Calculated properties

Calculations on trigonal Ni2 Ti3 in P3̄m1 (lattice fixed to that of Al₃Ni₂) with DFT-PBEsol yield an average nearest-neighbor distance of 2.416 Å and a mean radius of the first coordination shell around the titanium site of 2.605 Å. Calculations on tetragonal Mo3 Ta1 in P4/mmm (lattice fixed to that of WMo₃) with DFT-PBEsol yield an average nearest-neighbor distance of 2.706 Å and an average of the 8 shortest interatomic distances from the Ta site of 2.735 Å. Calculations on cubic Ag in Fm3̄m ((001) biaxial strain, ε_∥ = +1.5%, ε_⊥ = 0) with DFT-PBEsol yield an average nearest-neighbor distance of 2.887 Å, a minimum first-shell distance around Ag of 2.887 Å and a first-shell Ag bond distance (max.) of 2.909 Å. With DFT-PBEsol, we obtain for tetragonal As2 Cd1 in I4₁22 ((001) biaxial strain, ε_∥ = -2.4%, ε_⊥ = 0) an average nearest-neighbor distance of 2.515 Å, a minimum first-shell distance around As of 2.448 Å and a first-shell As bond distance (max.) of 2.649 Å. Calculations on beta-KBiS₂ (lattice fixed to that of TlBiS₂) with DFT-PBEsol yield an average nearest-neighbor distance of 2.902 Å and an average of the 6 shortest interatomic distances from the K site of 3.130 Å. Calculations on D022-TiGa₃ in I4/mmm ((001) biaxial strain, ε_∥ = +1%, ε_⊥ = 0) with DFT-PBEsol yield an average nearest-neighbor distance of 2.675 Å, a minimum first-shell distance around Ga of 2.675 Å and a first-shell Ga bond distance (max.) of 2.878 Å. With DFT-PBEsol, we obtain for rhombohedral Ge1 O3 Zn1 in R3̄c (remark: doubtful) an average nearest-neighbor distance of 1.798 Å and an average of the 3 shortest interatomic distances from the Ge site of 1.724 Å. Calculations on Ga2SbP3 in I-4m2 (on the lattice of Ga2AlP3) with DFT-PBEsol yield an average nearest-neighbor distance of 2.319 Å and an average of the 4 shortest interatomic distances from the Sb site of 2.557 Å. With DFT-PBEsol, we obtain for cubic Ni1 W1 in Pm3̄m (lattice fixed to that of WMo) an average nearest-neighbor distance of 2.721 Å and an average of the 8 shortest interatomic distances from the Ni site of 2.721 Å. Calculations on cubic Cd1 Mg2 in Fm3̄m (lattice fixed to that of Mg₂Sn) with DFT-PBEsol yield an average nearest-neighbor distance of 2.921 Å and an average of the 8 shortest interatomic distances from the Cd site of 2.921 Å. Calculations on hcp Hf ([11̄00], [112̄0] shear strain component = +6.75%) with DFT-PBEsol yield an average nearest-neighbor distance of 3.068 Å, a minimum first-shell distance around Hf of 3.068 Å and a first-shell Hf bond distance (max.) of 3.252 Å. Calculations on Al2Ti in Immm (on the lattice of Al2Cu) with DFT-r2SCAN yield an average nearest-neighbor distance of 2.681 Å and an average of the 12 shortest interatomic distances from the Ti site of 2.727 Å. With DFT-PBEsol, we obtain for tetragonal S1 Se1 Zn2 in P4̄m2 ((001) biaxial strain, ε_∥ = -3%, ε_⊥ = 0) an average nearest-neighbor distance of 2.309 Å, a minimum first-shell distance around S of 2.287 Å and a first-shell S bond distance (max.) of 2.287 Å. Calculations on 2H-SnS₂ ((0001) biaxial strain, ε_∥ = +2%, ε_⊥ = 0) with PBE+D3(BJ) yield an average nearest-neighbor distance of 2.605 Å, a minimum first-shell distance around Sn of 2.605 Å and a first-shell Sn bond distance (max.) of 2.605 Å. With DFT-r2SCAN, we obtain for hexagonal Au1 In2 Sn1 in P6̄m2 (lattice fixed to that of AuAg₂Sn) an average nearest-neighbor distance of 2.877 Å and an average of the 12 shortest interatomic distances from the In site of 3.025 Å. Calculations on cubic BAs (under uniaxial strain of +4.5% in the [111] direction, other dimensions fixed) with DFT-PBEsol yield an average nearest-neighbor distance of 2.081 Å, a minimum first-shell distance around B of 2.081 Å and a first-shell B bond distance (max.) of 2.141 Å. Calculations on sphalerite ZnTe ((001) biaxial strain, ε_∥ = -3.6%, ε_⊥ = 0) with DFT-PBEsol yield an average nearest-neighbor distance of 2.563 Å, a minimum first-shell distance around Te of 2.563 Å and a first-shell Te bond distance (max.) of 2.563 Å. Calculations on trigonal Al1 Cu1 Ti1 in P3m1 (lattice fixed to that of NiCuAl) with DFT-PBEsol yield an average nearest-neighbor distance of 2.443 Å and an average of the 12 shortest interatomic distances from the Ti site of 2.603 Å. With DFT-PBEsol, we obtain for cubic Au1 Ta3 in Pm3̄n (lattice fixed to that of Zr₃Au) an average nearest-neighbor distance of 2.804 Å and an average of the 14 shortest interatomic distances from the Ta site of 3.166 Å. Calculations on antifluorite K₂S (under uniaxial strain of +3% in the [111] direction, other dimensions fixed) with DFT-PBEsol yield an average nearest-neighbor distance of 3.196 Å, a minimum first-shell distance around K of 3.196 Å and a first-shell K bond distance (max.) of 3.259 Å. With DFT-PBEsol, we obtain for tetragonal In1 N2 Sc1 in P4̄m2 (lattice fixed to that of InGaN₂) an average nearest-neighbor distance of 2.036 Å and an average of the 4 shortest interatomic distances from the Sc site of 2.019 Å. Calculations on rhombohedral B2 V1 in R3̄m (lattice fixed to that of MoB₂) with DFT-PBEsol yield an average nearest-neighbor distance of 1.919 Å and an average of the 10 shortest interatomic distances from the V site of 2.329 Å. Calculations on CaMoO4 in I41/a (on the lattice of SrMoO4) with DFT-PBEsol yield an average nearest-neighbor distance of 1.915 Å and an average of the 8 shortest interatomic distances from the Ca site of 2.569 Å. With DFT-PBEsol, we obtain for trigonal Al1 In1 P2 in P3m1 ((0001) biaxial strain, ε_∥ = +1.6%, ε_⊥ = 0) an average nearest-neighbor distance of 2.434 Å, a minimum first-shell distance around In of 2.525 Å and a first-shell In bond distance (max.) of 2.568 Å. Calculations on Ag2ZnGe in F-43m (on the lattice of Li2ZnGe) with DFT-PBEsol yield an average nearest-neighbor distance of 2.630 Å and an average of the 8 shortest interatomic distances from the Ag site of 2.630 Å. With DFT-PBEsol, we obtain for α′-Ag₃In in Pm3̄m (under biaxial strain of -0.5% in the (001) plane) an average nearest-neighbor distance of 2.913 Å and a minimum first-shell distance around In of 2.913 Å. With DFT-PBEsol, we obtain for tetragonal Hg1 Mg1 S2 in P4̄m2 (lattice fixed to that of CdHgS₂) an average nearest-neighbor distance of 2.515 Å and an average of the 4 shortest interatomic distances from the Mg site of 2.492 Å. With DFT-PBEsol, we obtain for TiCoAg2 in P4mm (on the lattice of TiCoCu2) an average nearest-neighbor distance of 2.428 Å and a mean radius of the first coordination shell around the silver site of 2.649 Å. With DFT-PBEsol, we obtain for C15 CaNi₂ (lattice fixed to that of YNi₂) an average nearest-neighbor distance of 2.643 Å and an average of the 16 shortest interatomic distances from the Ca site of 2.963 Å. Calculations on L12 Pd₃Sn (lattice fixed to that of Pd₃Pb) with DFT-PBEsol yield an average nearest-neighbor distance of 2.855 Å and an average of the 12 shortest interatomic distances from the Sn site of 2.855 Å. Calculations on hexagonal La2O3 in P-3m1 (+1% uniaxial strain along [11-20], other dimensions held) with DFT-PBEsol yield an average nearest-neighbor distance of 2.424 Å, a minimum first-shell distance around O of 2.357 Å and a first-shell O bond distance (max.) of 2.716 Å. With DFT-r2SCAN, we obtain for SrZn2Sb2 in P-3m1 (+4.5% biaxial strain in the (0001) plane, other dimensions held) an average nearest-neighbor distance of 2.929 Å, a minimum first-shell distance around Sr of 3.448 Å and a first-shell Sr bond distance (max.) of 3.448 Å.